r2SCAN meta-GGA predicts that Sn$_2$ZnBr$_6$ (Cm) has a bulk elastic modulus of 8 GPa.
r2SCAN meta-GGA predicts that platinum(II,IV) oxide(110) surface (Pm$\bar{3}$n) has an electron work function of 6.09 eV.
r2SCAN+rVV10 gives BeMg$_{19}$Se$_{19}$S (R3m) a magnetization M of 0.00 μB per atom.
HSE06+D3 predicts that thallium indium diselenide (R3m) has a formation energy with respect to competing phases of 14 meV/atom.
r2SCAN meta-GGA gives the (0001) surface of Sc2Tc3Ru (P63/mmc) a γ$_{surf}$ of 2.36 J m-2.
r2SCAN meta-GGA predicts that AgCs$_3$(110) surface (Cmcm) has a γ$_{surf}$ of 0.06 J m-2.
DFT (PBEsol) gives Al$_3$RuRe$_4$ (P4/mmm) a bulk elastic modulus of 257 GPa.
r2SCAN meta-GGA gives NbSc$_3$N$_4$ (Pm$\bar{3}$m) a shear modulus of 184 GPa and a modulus of elasticity in tension of 441 GPa.
Meep, on r2SCAN+rVV10 with the gap of HSE06 predicts that AcLaO$_2$Te (P3m1) has a zone efficiency of a planar lens at 532 nm of 60 %.
r2SCAN meta-GGA predicts that AlTa3S6 (P6322) (temperature: 300) (remark: without scattering by electrons) has a r2SCAN-BTE phonon thermal conductivity at room temperature, maximised over all directions of 23.56 W m-1 K-1, a r2SCAN-BTE orientationally averaged lattice thermal conductivity at room temperature in the isotopically pure limit of 18.26 W m-1 K-1, a κ$_L$ along a at room temperature (BTE, r2SCAN) of 23.56 W m-1 K-1, a BTE-calculated b-direction phonon thermal conductivity κ$_{ph}$ at room temperature in r2SCAN of 23.56 W m-1 K-1 and a c-axis κ$_{lat}$ at room temperature from first-principles Boltzmann transport (r²SCAN) of 7.34 W m-1 K-1.
PBEsol, with HSE06's band energies predicts that famatinite-type Ga$_3$InN$_4$ (carriers: electrons) has a percentage of n-type resistivity due to acoustic-phonon scattering, rounded to the nearest 5% of 10 % and a DOS effective mass m*$_d$ of electrons with HSE06 band energies of 0.16 m₀.
r2SCAN meta-GGA gives Cu3In8GaSe14 (P1) a mean atomic volume of 27.6 Å³ per atom.